Computed values

Q: What does GGA-PBE give for a 2D form of VMo₂ReS₈?
A: The enthalpy of mixing from the two-dimensional end members Mo₃ReS₈ and V₃ReS₈ of the same structure type is -73.67 meV per atom.